First-principles data

| Compound | Symmetry | Case | Method | Remark | Result |
|---|---|---|---|---|---|
| KZnAs | P6_3/mmc, no. 194 | - | LDA | - | formation energy -0.47 eV per atom |
| Fr2KH3 | I4/mmm, no. 139 | - | LDA+SOC | - | elastic constant C13 2.95 GPa; elastic constant C33 35.92 GPa; elastic constant C44 7.19 GPa; Poisson's ratio (Hill average) 0.193; longitudinal speed of sound in a polycrystal 2.244 km/s; transverse speed of sound in a polycrystal 1.384 km/s |
| NbV2Al3 | C2/m | - | r2SCAN-L | - | density of states within about 0.2 eV of the Fermi level 0.626 states/eV per atom |
| Rb2SiH6 | Fm-3m, no. 225 | - | OFR2 | - | volume 14.3 Å³ per atom |
| BaPtZnIn | R3m, no. 160 | +0.75% uniaxial strain along [0001] | HSE06 | - | theoretical band gap 0.00 eV |
| SrLa2AlO | P4/mmm | - | MACE-MPA-0 (machine-learned potential) | - | elastic constant C44 39.91 GPa; Poisson's ratio (Hill average) 0.237; longitudinal speed of sound in a polycrystal 4.497 km/s; transverse speed of sound in a polycrystal 2.639 km/s; elastic Debye temperature 295.1 K |
| Sc2RuZn2 | I4/mmm, no. 139 | - | r²SCAN | - | volume 16.9 Å³ per atom |
| ordered In0.25Ga0.25Al0.5Sb | I-4, no. 82 | - | HSE06 | doubtful | electron effective mass 0.16 electron masses |